At the r2SCAN+rVV10 level, the etch step *MoO + *O → MoO2(g) (the Mo is an adatom, and takes O from the terrace) on Mo(110) + 3.6 O nm⁻² (terrace) (lateral cell area of 1.12 nm²) (remark: not checked against measurements) shows an activation barrier of 0.33 eV and an E_a,rev (from the adsorbed products) of 0.49 eV.